Computed values

Calculations on the Fe-Pd-Au compound FePd6Au2 (space group C2/m) with r2SCAN+SOC yield an orbital moment μL of Fe for spins parallel to the a axis of 0.046 μ_B and a Fe orbital moment for magnetization along the b axis of 0.060 μ_B.

Calculations on RhIrPd (space group Pmmn) with DFT (r2SCAN) yield an electric field gradient Vzz at Ir of -1.63 ×10²¹ V/m², a ηQ(Ir) of 0.00, an absolute value of the nuclear quadrupole coupling constant of iridium of 32.1 MHz and a highest Ir NQR frequency of 16.0 MHz.